According to HISS, Mg3Nb2O8 (space group C2/m) (-1.5% uniaxial strain along [001]) has a calculated E_gap of 6.95 eV. At the optB88-vdW level, CsAgC2 (space group P4/mmm) (remark: doubtful) shows a harmonic average of the effective mass of holes over crystal directions of 0.942 mₑ.